Simulation summary

| Formula | Space group | Case | Theory | Remark | Result |
|---|---|---|---|---|---|
| Fe4IrCoGe2 | P-4m2 | - | GGA-PBEsol | - | volume 11.8 Å³/atom |
| Pb4SnSe2Te3 | R-3m | - | GGA-PBEsol | doubtful: the gap is so narrow that the bands may be inverted | mean electron effective mass 0.12 m_e |
| Sc3C2 | P-3m1 | - | PET-MAD-S 1.6 (machine-learned potential) | doubtful: it relaxed to a cell whose proportions differ from the given one's by over 8% | bulk modulus 86 GPa |
| ScHOSe | P2_1/m | on the lattice of LuHOSe | HSE | - | calculated band gap 2.47 eV |